Computed values

- Cs4BeP2 (space group #166), (11-20) surface plane, 12.0 Å thick: r²SCAN E_vac − E_VBM 2.13 eV